Compound	Symmetry	System	Theory	Remark	Result
Sc$_3$VO$_6$	No. 148	-	r2SCAN+U	the magnetic order is undecided	net magnetization 0.2 Bohr magnetons per atom
Rh$_4$BeSi$_2$	No. 62	-	r2SCAN	-	blueshift of the highest-frequency Raman-active mode under 1% linear compression 23.4 cm^-1
LiTaOF$_4$	No. 85	-	r2SCANh	-	net magnetization 0.0 Bohr magnetons per atom
ZnAl$_2$Se$_3$	No. 156	-	HSE06+D3	-	mean atomic volume 23 Å³ per atom
Sr3Ni6Sb4As2	Immm	-	r2SCAN	-	mass density 6.93 g/cm^3; decomposition energy (negative if stable) 25 meV per atom; cohesive energy per atom 3.90 eV/atom; electronic DOS g(E$_F$) 0.51 per eV per atom
GdTaON$_2$	No. 33	(013) surface	r2SCAN	-	surface energy σ 1.6 J m-2
LaTh$_3$C$_2$As$_2$	No. 166	-	PBEsol	-	mean atomic volume 23 Å³ per atom
Tb6IrSe5	C2/m	-	linear response in r2SCAN	-	dimensionless e-ph coupling constant 0.51
Cs$_6$Rb$_2$HfSnO$_8$	No. 7	-	Boltzmann equation in r2SCAN	-	Wigner coherence term as a fraction of the total lattice thermal conductivity at room temperature (r2SCAN, Boltzmann transport) 50.00 %; κ$_L$,max/κ$_L$,min at room temperature (r2SCAN, BTE) 1.14; 300 K lattice thermal conductivity (LTC) in the lowest-κ direction from r2SCAN Boltzmann transport calculations 0.53 W/(m·K); mean relative phonon linewidth at room temperature (BTE, r2SCAN) 7.90 %; κ$_l$,avg at room temperature (r²SCAN) 0.55 W/(m·K)
Hg2Sn	P-3m1	-	r2SCAN+rVV10	-	mean atomic volume 25 Å³ per atom
Sr$_{21}$La$_6$O$_{26}$	No. 44	-	r2SCAN	-	shear modulus of elasticity 56 GPa; Young's modulus (Y) 140 GPa
Cd$_2$ZnGa$_3$As$_3$S$_3$	No. 25	-	r2SCAN	-	shear modulus of elasticity 32 GPa; Young's modulus (Y) 84 GPa
hafnium oxysulfide (HfOS)	No. 198	temperature: 300	Boltzmann equation in r2SCAN	-	r2SCAN BTE lattice thermal conductivity at room temperature, averaged over x, y and z 9.09 W/(m·K); lattice thermal conductivity along the least conductive direction at room temperature (r2SCAN) 9.10 W/(m·K); κ$_L$,max/κ$_L$,min at room temperature (r2SCAN, BTE) 1.00; mean relative phonon linewidth at room temperature (BTE, r2SCAN) 0.76 %; Wigner coherence term as a fraction of the total lattice thermal conductivity at room temperature (r2SCAN, Boltzmann transport) 1.29 %
Rb2Ni3SbO8	P-1	-	r2SCAN+U	the magnetic order is undecided	net magnetization 0.2 Bohr magnetons per atom
ZnThN$_2$	No. 156	-	HSE06	-	computed min. direct gap 3.20 eV; mass density 8.70 g/cm^3; decomposition energy (negative if stable) 91 meV per atom
Sc$_2$TaReC$_4$	No. 194	spin-orbit: if heavy	Ziman's formula (on r2SCAN's electron-phonon coupling, with PBEsol's spin-orbit correction)	-	phonon-limited temperature coefficient of resistivity α (300 K) 0.453 % per K